DFT results

HSE gives YAu2Ge2 (space group I4/mmm) (remark: without LO-TO splitting) a highest-frequency Γ mode without LO–TO splitting of 289 cm^-1.
GGA-PBEsol gives MgSe2 (space group R-3m) (+1.2% biaxial strain in the (0001) plane) (remark: without LO-TO splitting) a highest-frequency Γ mode without LO–TO splitting of 274 cm^-1.